## clean Co(0001) surface, surface Co atom (bonded to 9 Co, and to Cl and W of the adsorbate; 0.2 Å above the adsorbate-free surface's top heavy atom; one of 3 alike) beside intact adsorbed WCl5, coverage 1.19 per nm²
PBEsol ΔSCF on r2SCAN+rVV10 geometries results
remark: its lab check passed, but had no case like this; about the mean of a spin-split line
core-level Co 2p3/2 binding-energy shift (relative to the substrate's own line): -0.14 eV